r2SCAN gives Hf2ZrNi4Bi4 (I-42m) (at 300 K) a κ_L along a of 7.2 W/mK, a lattice thermal conductivity along [010] of 7.2 W/mK and a lattice thermal conductivity along the c axis of 7.0 W/mK.
r2SCAN predicts that RbSnIO6 (#182) (T = 600 K) has a κ_L along a of 3.1 W/mK, a lattice thermal conductivity along [010] of 3.1 W/mK and a lattice thermal conductivity along the c axis of 0.63 W/mK.
r2SCAN gives Bi2CuIrO8 (#65) (T = 600 K) (remark: metallic, and in good metals electrons carry most of the heat; the lattice part leaves out scattering by electrons, so may be too high) a lattice component of thermal conductivity (κ_l) of 3.1 W/mK, a lattice thermal conductivity κ_pure of isotopically pure material of 3.1 W/mK, a lattice thermal conductivity of a polycrystal with 100 nm grains of 2.6 W/mK, a lattice component of thermal diffusivity of 0.98 mm²/s, a heat capacity at constant volume (C_v) of 3.15 MJ/(m³ K) and a heat-capacity-weighted mean anharmonic linewidth relative to frequency (%) of 6.5.
r2SCAN+U predicts that silver chromium dioxide (#13) (T = 300 K) has a lattice component of thermal conductivity (κ_l) of 42 W/mK, a lattice thermal conductivity κ_pure of isotopically pure material of 43 W/mK, a lattice thermal conductivity of a polycrystal with 100 nm grains of 24 W/mK, a lattice component of thermal diffusivity of 16 mm²/s, a heat capacity at constant volume (C_v) of 2.66 MJ/(m³ K) and a heat-capacity-weighted mean anharmonic linewidth relative to frequency (%) of 0.56.
r2SCAN+rVV10 gives gallium(II) telluride (#160) (T = 600 K) a lattice component of thermal conductivity (κ_l) of 5.3 W/mK, a lattice thermal conductivity κ_pure of isotopically pure material of 5.4 W/mK, a lattice thermal conductivity of a polycrystal with 100 nm grains of 3.3 W/mK, a lattice component of thermal diffusivity of 3.9 mm²/s, a heat capacity at constant volume (C_v) of 1.35 MJ/(m³ K) and a heat-capacity-weighted mean anharmonic linewidth relative to frequency (%) of 1.7.
r2SCAN predicts that KLi6TaO6 (R-3m) (at 300 K) has a κ_L along a of 7.7 W/mK, a lattice thermal conductivity along [010] of 7.7 W/mK and a lattice thermal conductivity along the c axis of 8.1 W/mK.
r2SCAN+rVV10 gives Ba2ZnS3 (Pnma) (at 300 K) a lattice component of thermal conductivity (κ_l) of 2.2 W/mK, a lattice thermal conductivity κ_pure of isotopically pure material of 2.2 W/mK, a lattice thermal conductivity of a polycrystal with 100 nm grains of 1.5 W/mK, a lattice component of thermal diffusivity of 1.5 mm²/s, a heat capacity at constant volume (C_v) of 1.48 MJ/(m³ K) and a heat-capacity-weighted mean anharmonic linewidth relative to frequency (%) of 2.0.
r2SCAN gives YAlGeO5 (Pbam) (at 600 K) a κ_L along a of 4.6 W/mK, a lattice thermal conductivity along [010] of 5.6 W/mK and a lattice thermal conductivity along the c axis of 6.3 W/mK.
r2SCAN gives β-YF3-type samarium(III) fluoride (T = 600 K) a lattice component of thermal conductivity (κ_l) of 2.4 W/mK, a lattice thermal conductivity κ_pure of isotopically pure material of 2.4 W/mK, a lattice thermal conductivity of a polycrystal with 100 nm grains of 2.1 W/mK, a lattice component of thermal diffusivity of 0.77 mm²/s, a heat capacity at constant volume (C_v) of 3.12 MJ/(m³ K) and a heat-capacity-weighted mean anharmonic linewidth relative to frequency (%) of 5.8.
r2SCAN+rVV10 gives SmSI (#166) (T = 600 K) a lattice component of thermal conductivity (κ_l) of 1.1 W/mK, a lattice thermal conductivity κ_pure of isotopically pure material of 1.1 W/mK, a lattice thermal conductivity of a polycrystal with 100 nm grains of 0.90 W/mK, a lattice component of thermal diffusivity of 0.85 mm²/s, a heat capacity at constant volume (C_v) of 1.25 MJ/(m³ K) and a heat-capacity-weighted mean anharmonic linewidth relative to frequency (%) of 4.0.
r2SCAN gives α-samarium sesquisulfide (#62) (T = 300 K) a lattice component of thermal conductivity (κ_l) of 2.7 W/mK, a lattice thermal conductivity κ_pure of isotopically pure material of 2.7 W/mK, a lattice thermal conductivity of a polycrystal with 100 nm grains of 2.0 W/mK, a lattice component of thermal diffusivity of 1.6 mm²/s, a heat capacity at constant volume (C_v) of 1.68 MJ/(m³ K) and a heat-capacity-weighted mean anharmonic linewidth relative to frequency (%) of 2.1.
r2SCAN+U gives Sr3LaMn2W2O12 (#1) (T = 600 K) a lattice component of thermal conductivity (κ_l) of 1.7 W/mK, a lattice thermal conductivity κ_pure of isotopically pure material of 1.7 W/mK, a lattice thermal conductivity of a polycrystal with 100 nm grains of 1.5 W/mK, a lattice component of thermal diffusivity of 0.56 mm²/s, a heat capacity at constant volume (C_v) of 2.99 MJ/(m³ K) and a heat-capacity-weighted mean anharmonic linewidth relative to frequency (%) of 7.6.